{"formula": "amorphous phase of InGaZnO4 (270 K/ps quench)", "case": "In atom (neighbours O at 2.05, 2.06, 2.08 and 2.08 Å; nearest metal Zn at 3.00 Å; 2.4 Å from the defect) at an O vacancy (charge +2; the missing O was bonded to 1 In and 2 Zn; nearest metals Zn at 1.9 Å, Zn at 2.3 Å, In at 2.4 Å, Zn at 3.3 Å and In at 3.3 Å)", "xc": "r2SCAN ΔSCF", "remark": "not checked against measurements; a learned potential made the glass; without the cell's charged background, about 0.2 eV higher per unit of positive charge", "core-electron binding energy shift ΔCEBE of In 3d from the In mean in the defect-free film [eV]": 0.79}